1. BaAuIn5 (P4/mmm): MACE-MPA-0 (machine-learned potential) min. optical phonon freq. at Γ (imag. as negative) 27.24 cm-1
2. Ag3AlGa2O6 (C2/m), uniaxially strained by -1% along [001]: DFT-r2SCAN min. optical phonon freq. at Γ (imag. as negative) 83.33 cm-1, relative permittivity εr (electronic contribution, averaged over directions) 5.462, mean long-wavelength refractive index 2.337
3. ZrFeRhGa (F-43m), +1.5% (001) biaxial strain: DFT-r2SCAN min. optical phonon freq. at Γ (imag. as negative) 178.6 cm-1
4. TlBiF6 (R-3m): DFT-PBEsol min. optical phonon freq. at Γ (imag. as negative) -35.52 cm-1, relative permittivity εr (electronic contribution, averaged over directions) 2.981
5. Ca2HgI4 (R-3m): r2SCAN+rVV10 min. optical phonon freq. at Γ (imag. as negative) 17.06 cm-1
6. CdMg5S4Te2 (P3m1): SevenNet-0 (machine-learned potential) min. optical phonon freq. at Γ (imag. as negative) 29.04 cm-1
7. Si2Te3 (R-3m): r2SCAN+rVV10 min. optical phonon freq. at Γ (imag. as negative) 47.54 cm-1
8. Mg2InPN4 (Pmn21): DFT-r2SCAN min. optical phonon freq. at Γ (imag. as negative) 111.6 cm-1, relative permittivity εr (electronic contribution, averaged over directions) 4.693, mean long-wavelength refractive index 2.166
9. Ti2Ir2BiSb (P-4m2): DFT-r2SCAN min. optical phonon freq. at Γ (imag. as negative) 78.25 cm-1
10. Ca2AuP (Fm-3m): DFT-r2SCAN min. optical phonon freq. at Γ (imag. as negative) 83.94 cm-1, average κL at 300 K 1.762 W m-1 K-1, average lattice thermal conductivity of the isotopically pure crystal at 300 K 1.770 W m-1 K-1
11. Ti2Ir2NiCuAl2 (P-4m2): DFT-PBEsol min. optical phonon freq. at Γ (imag. as negative) 89.25 cm-1, basal-plane ρe-ph at 300 K 63.40 uOhm cm, ρph(300 K) along c 75.71 uOhm cm, electron-phonon coupling parameter 0.694, electron MFP at 300 K 1.798 nm
12. CaTaIr2Al (I-4m2): DFT-PBEsol min. optical phonon freq. at Γ (imag. as negative) 119.2 cm-1, basal-plane ρe-ph at 300 K 44.70 uOhm cm, ρph(300 K) along c 37.56 uOhm cm, electron-phonon coupling parameter 0.456, electron MFP at 300 K 3.840 nm
13. K3H2F (Immm): SG4 min. optical phonon freq. at Γ (imag. as negative) 89.46 cm-1, relative permittivity εr (electronic contribution, averaged over directions) 2.516, mean long-wavelength refractive index 1.586
14. NbAu5 (Cmmm): MACE-MPA-0 (machine-learned potential) (remark: doubtful: it relaxed to a cell whose proportions differ from the given one's by over 8%) min. optical phonon freq. at Γ (imag. as negative) 52.50 cm-1
15. MgMoIr2 (P4/mmm): DFT-PBEsol min. optical phonon freq. at Γ (imag. as negative) 109.3 cm-1
16. Te2O3F2 (P-1), +1% biaxial strain in the (001) plane: HSE06+D3(BJ) min. optical phonon freq. at Γ (imag. as negative) 77.01 cm-1
17. La3CuSnSe7 (P63), under uniaxial strain of -4.5% in the [11-20] direction, other dimensions fixed: PET-MAD-S 1.6+D3(BJ) (machine-learned potential) (remark: doubtful) min. optical phonon freq. at Γ (imag. as negative) 19.03 cm-1
18. Cd2AgSn (F-43m): DFT-PBEsol min. optical phonon freq. at Γ (imag. as negative) 57.26 cm-1
19. TiIr2Al (Fm-3m): DFT-r2SCAN min. optical phonon freq. at Γ (imag. as negative) 50.34 cm-1
20. SrTiF6 (R-3m), -2.25% biaxial strain in the (0001) plane: DFT-r2SCAN min. optical phonon freq. at Γ (imag. as negative) -71.58 cm-1, relative permittivity εr (electronic contribution, averaged over directions) 2.562, mean long-wavelength refractive index 1.601, birefringence Δn (ne − no) 0.037
21. ScRuPtSn (I-4m2): DFT-HSE06 min. optical phonon freq. at Γ (imag. as negative) 120.7 cm-1
22. Mg2LaZn2 (I4/mmm): DFT-HSE06 min. optical phonon freq. at Γ (imag. as negative) 92.72 cm-1
23. TaO (R-3m), constrained to the VO lattice: DFT-PBEsol min. optical phonon freq. at Γ (imag. as negative) 449.5 cm-1
24. CsRb3Te2 (P-4m2): SevenNet-l3i5+D3(BJ) (machine-learned potential) min. optical phonon freq. at Γ (imag. as negative) 40.14 cm-1